Calculated properties

Task: estimate the PET-OMat-S (machine-learned potential) result for Au on the Ir site (Au_Ir) in IrTaSi [Pnma, orthorhombic] (1/8 substitution).
Answer: substitution energy 1.93 eV

Task: estimate the r2SCAN result for the (100) facet of NiPdGe2 [Pmn21, orthorhombic] (t_film = 3.5 Å).
Answer: work function 4.98 eV

Task: estimate the LDA result for Na on the Li site (Na_Li) (site 2 of 5) in CuLi5Cl6 [P3m1, trigonal] (1/15 substitution) (remark: doubtful: it includes the strain energy of another functional's geometry).
Answer: substitution energy 0.33 eV

Task: estimate the LDA result for the (111) facet of fluorite-type cobalt disilicide (t_film = 12.2 Å).
Answer: mean distance to the nearest neighbour 2.269 Å, distance between the film's outermost nuclei 10.43 Å and shortest distance between two atoms 2.258 Å

Task: estimate the optB88-vdW result for the (010) facet of SnSi3 [Fmm2, orthorhombic] (19.3 Å thick hydrogen-passivated film).
Answer: theoretical smallest direct gap 0.622 eV

Task: estimate the PBEsol result for a neutral Sb vacancy (V_Sb) in a sheet of Sb2Se2Te (cell size N_atoms = 35).
Answer: height between the outermost atoms 7.108 Å, mean outward shift of the defect site's first shell of neighbours 0.025 Å and largest shift of a host atom 0.212 Å

Q: What does PBEsol give for K2Na2H3Cl [I4/mmm, tetragonal]?
A: The density is 1.564 g/cm³, the mean distance to the nearest neighbour is 2.566 Å, the lattice constant a is 5.746 Å, the lattice constant c is 10.46 Å, the mean distance from Cl to its 6 nearest neighbours is 2.853 Å and the mean distance from H to its 6 nearest neighbours is 2.768 Å.

Task: estimate the PBEsol result for the (10-10) facet of wurtzite gallium(III) arsenide [P63mc, hexagonal] (t_film = 10.4 Å).
Answer: surface energy 0.58 J/m²
In the lab, GaAs (zinc-blende, F-43m) shows a surface energy of 0.86 J/m² ((110) face).